Computed values

Compound, Space group, System, Method, Result
ordered InSe0.5S0.5, #160, "freestanding sheet, 2L", PBE+rVV10L, calculated band gap 1.18 eV
yttrium indium nitride YInN2, #123, "(1 1 0) face, film thickness 4.8 Å", PBE, work function 3.55 eV
ordered Sc0.5Al0.5N, #164, "Cd_{Al} (site 1 of 2), on 1 of 12 sublattice sites", PBEsol, lattice constant a 3.044 Å; lattice constant c 14.87 Å; mean distance from the doped site to its 6 nearest neighbours 2.242 Å; change in volume per atom 2.078 %
HfSiC2, #186, "neutral Si_{C} (next to 1 Hf and 3 Si), 32-atom supercell, elemental reference states", PET-OMat-S (machine-learned potential), formation energy 0.34 eV